{"formula": "NbNiZn", "sg": "#189", "xc": "r²SCAN", "colour CIELAB (L*)": 80, "colour CIELAB (a*)": 1, "colour CIELAB (b*)": 0.00, "colour CIELAB (C*)": 1}
{"formula": "ScS", "sg": "#194", "xc": "r²SCAN", "colour CIELAB (L*)": 84, "colour CIELAB (a*)": -4, "colour CIELAB (b*)": 16, "colour CIELAB (C*)": 17}
{"formula": "AgAl2", "sg": "#156", "xc": "r²SCAN", "colour CIELAB (L*)": 91, "colour CIELAB (a*)": 1, "colour CIELAB (b*)": 1, "colour CIELAB (C*)": 1}
{"formula": "RhAl4Ge", "sg": "#141", "xc": "r²SCAN", "colour CIELAB (L*)": 76, "colour CIELAB (a*)": 1, "colour CIELAB (b*)": -5, "colour CIELAB (C*)": 5}
{"formula": "YCu9Ag2", "sg": "#166", "xc": "r²SCAN", "colour CIELAB (L*)": 83, "colour CIELAB (a*)": 4, "colour CIELAB (b*)": 3, "colour CIELAB (C*)": 5}
{"formula": "ZnGaCr4S8", "sg": "#216", "xc": "r²SCAN", "colour CIELAB (L*)": 61, "colour CIELAB (a*)": -2, "colour CIELAB (b*)": -2, "colour CIELAB (C*)": 3}
{"formula": "La2Au4Ga3Si", "sg": "#115", "xc": "r²SCAN", "colour CIELAB (L*)": 79, "colour CIELAB (a*)": -3, "colour CIELAB (b*)": 5, "colour CIELAB (C*)": 5}
{"formula": "HfCuGa", "sg": "#187", "xc": "r²SCAN", "colour CIELAB (L*)": 75, "colour CIELAB (a*)": 3, "colour CIELAB (b*)": 6, "colour CIELAB (C*)": 7}
{"formula": "Mg6PdIn", "sg": "P4/mmm", "xc": "r²SCAN", "colour CIELAB (L*)": 91, "colour CIELAB (a*)": 0.00, "colour CIELAB (b*)": 0.00, "colour CIELAB (C*)": 0.00}
{"formula": "CaHfPt2", "sg": "#123", "xc": "r²SCAN", "colour CIELAB (L*)": 77, "colour CIELAB (a*)": 3, "colour CIELAB (b*)": 15, "colour CIELAB (C*)": 16}
{"formula": "Ba2YB18", "sg": "#123", "xc": "r²SCAN", "colour CIELAB (L*)": 56, "colour CIELAB (a*)": -3, "colour CIELAB (b*)": -8, "colour CIELAB (C*)": 8}
{"formula": "Sc3PtN", "sg": "#62", "xc": "r²SCAN", "colour CIELAB (L*)": 64, "colour CIELAB (a*)": 1, "colour CIELAB (b*)": -1, "colour CIELAB (C*)": 1}
{"formula": "CrGa4", "sg": "Im-3m", "xc": "r²SCAN", "colour CIELAB (L*)": 77, "colour CIELAB (a*)": -6, "colour CIELAB (b*)": 3, "colour CIELAB (C*)": 7}
{"formula": "Ca3AuGa2", "sg": "#65", "xc": "r²SCAN", "colour CIELAB (L*)": 84, "colour CIELAB (a*)": -1, "colour CIELAB (b*)": 12, "colour CIELAB (C*)": 12}
{"formula": "Sc2PdAl", "sg": "#225", "xc": "r²SCAN", "colour CIELAB (L*)": 67, "colour CIELAB (a*)": 1, "colour CIELAB (b*)": -3, "colour CIELAB (C*)": 3}
{"formula": "Y2Ir4InSi3", "sg": "P-4m2", "xc": "r²SCAN", "colour CIELAB (L*)": 76, "colour CIELAB (a*)": 0.00, "colour CIELAB (b*)": 1, "colour CIELAB (C*)": 1}
{"formula": "La2Cu4AgSn3", "sg": "#115", "xc": "r²SCAN", "colour CIELAB (L*)": 76, "colour CIELAB (a*)": 1, "colour CIELAB (b*)": 4, "colour CIELAB (C*)": 4}
{"formula": "CH3NH3InI3", "sg": "#6", "xc": "r2SCAN+rVV10", "colour CIELAB (L*)": 41, "colour CIELAB (a*)": 1, "colour CIELAB (b*)": -7, "colour CIELAB (C*)": 7}
{"formula": "Ba2PtBi5", "sg": "#107", "xc": "r2SCAN+rVV10", "colour CIELAB (L*)": 79, "colour CIELAB (a*)": -2, "colour CIELAB (b*)": 5, "colour CIELAB (C*)": 6}
{"formula": "CaYRh2", "sg": "Fm-3m", "xc": "r²SCAN", "colour CIELAB (L*)": 76, "colour CIELAB (a*)": -1, "colour CIELAB (b*)": 16, "colour CIELAB (C*)": 16}
{"formula": "Ba4CaAl5Sn", "sg": "#187", "xc": "r²SCAN", "colour CIELAB (L*)": 77, "colour CIELAB (a*)": 2, "colour CIELAB (b*)": 1, "colour CIELAB (C*)": 3}
{"formula": "BaMgIn", "sg": "#129", "xc": "r²SCAN", "colour CIELAB (L*)": 77, "colour CIELAB (a*)": 0.00, "colour CIELAB (b*)": 7, "colour CIELAB (C*)": 7}
{"formula": "ScHfFeCo", "sg": "#216", "xc": "r²SCAN", "colour CIELAB (L*)": 75, "colour CIELAB (a*)": 4, "colour CIELAB (b*)": 0.00, "colour CIELAB (C*)": 4}
{"formula": "Ba2CaB18", "sg": "#123", "xc": "r²SCAN", "colour CIELAB (L*)": 63, "colour CIELAB (a*)": -1, "colour CIELAB (b*)": 0.00, "colour CIELAB (C*)": 1}